According to DFT-HSE06, KCuZrTe3 in P21/m, #11 (temperature: 300) has a phonon thermal conductivity along c at 300 K from Boltzmann transport calculations with the HSE06 hybrid functional of 0.59 W m-1 K-1. According to r2SCAN, for the best-conducting or the mean polarisation, Pd7Te in Fm-3m, #225 (remark: above a zero of ε1 at 0.76 eV that is too damped to count) has a lowest plasmon excitation energy (polarization-averaged or polarized along the best-conducting direction) of 20.56 eV. At the DFT-r2SCAN level, SrHo2PdO5 in P4/mbm, #127 shows a density of 8.42 g/cc and an energy above the convex hull of competing phases of 56 meV atom⁻¹. At the AMSET without the carriers' screening of phonons (r2SCAN's bands fitted to HSE06's, with spin-orbit coupling) level, ZrGeO3 in R-3, #148 shows a μ_h (AMSET, 600 K) of 9 cm²/(V s), an AMSET-calculated p-type power factor maximized over carrier concentration at 600 K of 2.0 μW/(cm K²), a thermoelectric power from AMSET for 10¹⁹ holes/cm³ at 600 K of 303 μV K⁻¹, a dimensionless figure of merit at 600 K, optimized over hole concentration, for an assumed phonon thermal conductivity of 0.11, a second-best-axis μ_p at 600 K computed with AMSET of 11 cm²/(V s) and a Fröhlich scattering rate for holes in the pristine material at 600 K of 236.8 per ps. According to Boltzmann equation in r2SCAN, Ba2S3 in I41md, #109 has a ratio of coherence conductivity κ_c to total lattice thermal conductivity κ_L at 300 K (BTE with the r2SCAN functional) of 29.36 %, a lattice thermal conductivity anisotropy ratio κ_max/κ_min at 300 K (BTE, r2SCAN) of 1.63, a smallest principal value of the lattice thermal conductivity tensor at 300 K from the Boltzmann transport equation with r²SCAN of 0.45 W m-1 K-1, an average phonon broadening relative to mode frequency at 300 K from the BTE with the r2SCAN functional of 7.41 %, an orientation-averaged phonon thermal conductivity at 300 K from r²SCAN Boltzmann transport calculations of 0.64 W m-1 K-1 and a r²SCAN κ_l,avg at T = 300 K and grain size d = 20 nm of 0.485 W m-1 K-1. At the PBEsol, with HSE06's band energies level, Be2TeS in I-42d, #122 shows an acoustic-phonon resistivity share ρ_ac/ρ for electrons (nearest 5%) of 15 %, an electron momentum scattering time of 110 fs, a μ_n from full matrix elements, maximum over axes of 650 cm²/(V s), an abs(S) at n_e = 10¹⁸ cm⁻³ (same model) of 380 μV K⁻¹, a conduction-band density-of-states mass from the HSE06 band structure of 0.48 m₀ and a percentage of hole resistivity due to acoustic phonon scattering (rounded to the nearest 5%) of 10 %. According to r2SCAN+rVV10, Nd4OS4Cl2 in Cmc21, #36 has a bulk modulus B of 77 GPa. According to derived from AMSET without the carriers' screening of phonons (r2SCAN's bands fitted to HSE06's, with spin-orbit coupling), and from the phonons' Boltzmann equation (r2SCAN+rVV10), Li2HgSnTe4 in I-42m, #121 has a p-type zT_max at 600 K with κ_lat extrapolated from 300 K of 0.556. At the r2SCAN+rVV10, from the Fermi surface level, cubic BaNbO3 shows a directionally averaged Drude plasma energy of 4.73 eV. At the linear response in r2SCAN level, ThCu4Au in F-43m, #216 shows a dimensionless e-ph coupling constant of 0.34. According to DFT-HSE06, CuInTeS in Cc, #9 has a calculated smallest direct gap of 1.05 eV. According to r2SCAN+U, Li3CrV2O6 in C2/m, #12 has a net magnetization of 0.00 μB per atom.